Calculations on a pair made of nitrogen at the oxygen position and titanium at the magnesium position in MgO [Fm-3m, No. 225] (charge -1, spin 1, about C2 symmetry, nucleus: Ti with 1 N at 2.08 Å and 5 O at 2.19 to 2.20 Å, part of the defect and with the most spin) with HSE06 (remark: transition-metal guests' couplings missed their lab check; much of the isotropic part may be the PAW potential's error; the orbital term is left out, and may be large) yield a principal ⁴⁷Ti hyperfine value (smallest in size) of 26.4 MHz, a principal ⁴⁷Ti hyperfine value (middle in size) of 43.9 MHz, a principal ⁴⁷Ti hyperfine value (largest in size) of 45.3 MHz and a core-polarization part of the isotropic ⁴⁷Ti hyperfine coupling of 49.4 MHz.
With HSE06, we obtain for cobalt at the titanium position in tetragonal SrTiO₃ [I4/mcm, No. 140] (charge -1, spin 2, about C1 symmetry, nucleus: Ti with 6 O at 1.88 to 2.05 Å, 3.89 Å from the atom with the most spin) (remark: hardly checked against measurements for such a metal; the ground state is unsure; some of the distortion may be the host's own) a principal ⁴⁷Ti hyperfine value (smallest in size) of -0.56 MHz, a principal ⁴⁷Ti hyperfine value (middle in size) of -0.57 MHz, a principal ⁴⁷Ti hyperfine value (largest in size) of -1.62 MHz and a core-polarization part of the isotropic ⁴⁷Ti hyperfine coupling of 0.11 MHz.
Calculations on zinc at the titanium position in rutile TiO₂ (charge -1, spin 1/2, about Cs symmetry, nucleus: Ti with 6 O at 1.85 to 2.09 Å, 2.09 Å from the atom with the most spin) with HSE06 (remark: this charge is never the stable one) yield a principal ⁴⁷Ti hyperfine value (smallest in size) of 2.82 MHz, a principal ⁴⁷Ti hyperfine value (middle in size) of 3.25 MHz, a principal ⁴⁷Ti hyperfine value (largest in size) of 3.55 MHz and a core-polarization part of the isotropic ⁴⁷Ti hyperfine coupling of -1.20 MHz.
With HSE06, we obtain for Si on Zr's site next to Ti on Zr's site in monoclinic ZrO2 [P21/c] (charge +1, spin 1/2, about C1 symmetry, nucleus: Ti with 6 O at 1.81 to 2.29 Å, part of the defect, 4.85 Å from the atom with the most spin) (remark: transition-metal guests' couplings missed their lab check; a lower, rearranged state exists) a principal ⁴⁷Ti hyperfine value (smallest in size) of -0.05 MHz, a principal ⁴⁷Ti hyperfine value (middle in size) of 0.15 MHz, a principal ⁴⁷Ti hyperfine value (largest in size) of 0.17 MHz and a core-polarization part of the isotropic ⁴⁷Ti hyperfine coupling of -0.01 MHz.
With HSE06, we obtain for a pair made of titanium at the silicon position and fluorine at an interstitial site in 4H-SiC (4H polytype, charge 0, spin 1/2, on the quasi-cubic site of Si, about Cs symmetry, nucleus: Ti with 1 F at 1.87 Å, 4 C at 1.99 to 2.20 Å and 3 Si at 2.53 to 2.58 Å, part of the defect and with the most spin) (remark: transition-metal guests' couplings missed their lab check; this charge is never the stable one; much of the isotropic part may be the PAW potential's error; the orbital term is left out, and may be large) a principal ⁴⁷Ti hyperfine value (smallest in size) of 12.9 MHz, a principal ⁴⁷Ti hyperfine value (middle in size) of 23.3 MHz, a principal ⁴⁷Ti hyperfine value (largest in size) of 51.9 MHz and a core-polarization part of the isotropic ⁴⁷Ti hyperfine coupling of 39.5 MHz.
Calculations on a pair made of titanium at the hafnium position and fluorine at an interstitial site in m-HfO₂ (charge -2, spin 1/2, about C1 symmetry, nucleus: Ti with 7 O at 1.97 to 2.39 Å, part of the defect and with the most spin) with HSE06 (remark: transition-metal guests' couplings missed their lab check; much of the isotropic part may be the PAW potential's error; the orbital term is left out, and may be large) yield a principal ⁴⁷Ti hyperfine value (smallest in size) of 16.1 MHz, a principal ⁴⁷Ti hyperfine value (middle in size) of 34.3 MHz, a principal ⁴⁷Ti hyperfine value (largest in size) of 74.3 MHz and a core-polarization part of the isotropic ⁴⁷Ti hyperfine coupling of 60.7 MHz.
Calculations on a pair made of aluminum at the silicon position and titanium at the hafnium position in zircon-type HfSiO₄ (charge +2, spin 3/2, about C1 symmetry, nucleus: Ti with 7 O at 1.93 to 2.30 Å, part of the defect, 4.64 Å from the atom with the most spin) with HSE06 (remark: transition-metal guests' couplings missed their lab check; much of the isotropic part may be the PAW potential's error; the orbital term is left out, and may be large) yield a principal ⁴⁷Ti hyperfine value (smallest in size) of 1.38 MHz, a principal ⁴⁷Ti hyperfine value (middle in size) of 1.52 MHz, a principal ⁴⁷Ti hyperfine value (largest in size) of 1.68 MHz and a core-polarization part of the isotropic ⁴⁷Ti hyperfine coupling of -0.62 MHz.